## intermediate in the gas-phase ligand-exchange reaction TiBr₄ + BCl₃ → TiBr₃Cl + BBrCl₂, singlet state, old and new bonds both present
ωB97X-D3(BJ) results
entropy difference ΔS vs. free reactants (298 K, 1 bar): -152.3 J/(mol K)
q_Hirshfeld (first reactant fragment): 0.13 e

## NiCuSb2 [P-3m1], r2SCAN structure
r²SCAN + Boltzmann transport with a constant mean free path results
remark: this method missed its lab check; the mean Hall coefficient's sign depends on the scattering that is assumed
weak-field ordinary Hall coefficient at 295 K with the magnetic field along the a axis: 1.11 ×10⁻¹⁰ m³/C
ordinary weak-field Hall coefficient at 295 K with the field along the c axis (negative for electron-like carriers): 1.35 ×10⁻¹⁰ m³/C
ordinary Hall coefficient R0 in the weak-field limit at 295 K, averaged over directions (negative for electron-like carriers): 1.19 ×10⁻¹⁰ m³/C

## ordered Hf₀.₅Zr₀.₅O₂ [Pc], Ga on the Hf site, polar orthorhombic phase, Hf and Zr in alternate (001) planes, charge 0, spin 1/2, about C1 symmetry, nucleus: Ga with 6 O at 1.98 to 2.05 Å, part of the defect, 2.03 Å from the atom with the most spin
DD-PBE0 on HSE06 geometries results
remark: a lower, rearranged state exists
⁶⁹Ga nuclear quadrupole coupling eQV_zz/h: 12.6 MHz
N↑ − N↓ in the atom's Voronoi cell: -0.009 electrons

## metathesis reaction NbBr₅(g) + SiH₃N(CH₃)₂(g) → Nb(N(CH₃)₂)Br₄(g) + SiH₃Br(g)
transition-state theory with Eckart tunneling on r²SCAN-D4//ωB97X-D3(BJ) results
remark: not checked against measurements
log10 of the high-pressure-limit rate constant (cm³ molecule⁻¹ s⁻¹) at 100 °C: -22.2
log10 of the high-pressure-limit rate constant (cm³ molecule⁻¹ s⁻¹) at 200 °C: -21.0
log10 of the high-pressure-limit rate constant (cm³ molecule⁻¹ s⁻¹) at 300 °C: -20.1
log10 of the high-pressure-limit rate constant (cm³ molecule⁻¹ s⁻¹) at 400 °C: -19.5

## cubic Sc₂O₃, Naᵢ migration, path: the lowest for long-range travel, charge +1
r2SCAN results
remark: a rival form or path lies close; not checked against measurements
energy barrier to migration with the cell volume changed hydrostatically by -1.5%: 1.664 eV
energy barrier to migration with the cell volume changed hydrostatically by +1.5%: 1.486 eV
activation energy for migration in the most favorable orientation, (001) biaxial strain of -2%: 1.576 eV
activation energy for migration in the most favorable orientation, (001) biaxial strain of +2%: 1.265 eV
Em under [110] uniaxial stress at -1% strain (most favourable orientation): 1.534 eV
Em under [110] uniaxial stress at +1% strain (most favourable orientation): 1.472 eV

## interstitial O in a stack of amorphous Al2O3 between W(110) electrodes, 1.5 Å from the electrode's outer plane at interface 2, 8.8×10¹³ per cm²
LAK results
remark: one site in one model; only its sign was checked against measurements
change in electron barrier height, ΔΦB,n (positive = higher EWF): 0.18 eV

## Cl-passivated Si(100)-2×1 with each dimer atom bonded to one Cl, reaction HfCl4 → HfCl3* + Cl* (opening one of the surface's Si-Si bonds), A = 1.18 nm² per cell
r²SCAN+rVV10 results
d_Hf-Si (new bond, product state): 2.81 Å
d_Cl-Si (new bond, product state): 2.07 Å

## Ge diffusion along the Σ9 (221)[1-10] symmetric tilt grain boundary in fcc Cu
PBEsol results
remark: the same calculation in r2SCAN missed its lab check
segregation energy from the energetically most favorable site in bulk copper (negative if exothermic): -0.23 eV

## the aqueous cleavage of the Zr-O bond of ZrF3-OZr(OH)3 (a cluster model of ZrO2) by H2O2 (keeping its O-O bond), 3 further explicit waters, etchant at 1 mol/L, an alternative to the lowest path found, a path on which the metal first binds the new group
r²SCAN-D4/SMD//B3LYP-D4 results
remark: this method missed its lab check; the metal has fewer neighbors than in many solids, so may react far more easily than its film; the metal may hold too few waters; ωB97M-V's barriers on metals are below measured ones; forms with a further bridge, which can be much lower, were left out
overall free-energy barrier ΔG‡ (25 °C, largest climb from the reactants or any earlier minimum): 50.4 kJ/mol

## clean W(110) surface, reaction Mo(CO)6 → Mo(CO)5* + CO*, 1.13 nm² supercell, gas pressure 10 Pa
transition-state theory on r²SCAN+rVV10 results
remark: this method missed its lab check on sticking probabilities; from a constrained structure, not a true saddle; with estimated vibrations
log10(k_rev/s⁻¹) at 250 °C: 6.7
log10 of the reactive uptake coefficient at 250 °C: 0.0

## the reaction SiCl2SiCl3* → SiCl3* + SiCl2* on Si-terminated hexagonal MoSi2(10-11)
optB88-vdW//rev-vdW-DF2 results
remark: not checked against measurements
reaction energy with each species adsorbed separately: -0.75 eV

## Al5W [P6322], 0.2 at.% excess Al
PBEsol + transition-state theory with r²SCAN vibrations results
remark: the same calculation in r2SCAN missed its lab check on diffusion in compounds; a lower path may exist
activation energy for net-transport (non-tracer) diffusion of W in the basal plane at 300 °C: 4.93 eV
log10 of the mass-transport (not tracer) diffusion coefficient of W in cm²/s at 100 °C in the basal plane: -68.8
log10 of the mass-transport (not tracer) diffusion coefficient of W in cm²/s at 300 °C in the basal plane: -45.5
log10 of the mass-transport (not tracer) diffusion coefficient of W in cm²/s at 400 °C in the basal plane: -39.1

## gas-phase dissociative electron attachment e⁻ + SiH2(iPr) → SiH(iPr)⁻ + H
PBE0-D3(BJ)//ωB97X-D3(BJ) results
remark: not checked against measurements
thermochemical threshold at 0 K: 1.99 eV

## restructured amorphous InGaZnO₄ bearing OH groups, of which 3.4 per nm² have been replaced with fluorine, removal of one surface atom as ZnF2(g), surface area of 1.16 nm² per cell
RPBE//r²SCAN+rVV10 results
remark: not checked against measurements; an upper bound; one patch of a glass that a learned potential made
lowest-energy removal cost among the sites examined, any ligands taken off the surface: 2.84 eV

## amorphous mixed oxide of indium, gallium and zinc in the atomic proportions 2:3:1, Ga atom (bonded to 4 O and 1 H; to 5 O without the defect; 1.92 Å from the defect) at interstitial H (charge -1; as H on metal; nearest metals Ga at 1.5 Å, Ga at 1.9 Å, Ga at 3.1 Å, Ga at 3.6 Å and In at 3.8 Å)
LAK on r²SCAN geometries results
remark: such values missed their lab check; a learned potential made the glass; usually not the lowest form at this charge; includes a lasting rearrangement of the glass
C_Q (e²qQ/h) of ⁷¹Ga: -26.5 MHz

## MgAl2O4 spinel [Fd-3m], Co on Mg's site, in the growth that favours it most, with chemical potentials relative to the elements of 0 eV for Co and -3.64 eV for Mg
r²SCAN with HSE06 band edges results
remark: not checked against measurements
formation energy at the VBM for charge state +2: -3.31 eV
formation energy at the VBM for charge state +1: -2.33 eV
formation energy at the VBM for charge state 0: -0.01 eV
formation energy at the VBM for charge state -1: 6.46 eV
formation energy with the Fermi level at midgap: -0.01 eV